Simulation summary

cesium silver tin sulfide (Cs₂Ag₂SnS₄) [P2/c, #13], element: Ag, temperature: 600, vacancies: 0 by PET-MAD, by classical dynamics (remark: an upper limit) -> log₁₀ of the silver tracer diffusion coefficient D* (or its upper limit) in the pristine crystal at 600 K, from MD with a universal interatomic potential -8.08 cm²/s, log ionic conductivity log₁₀ σ_Ag at 600 K, or its upper bound, from universal-potential MD simulations of the ideal crystal -3.39 S/cm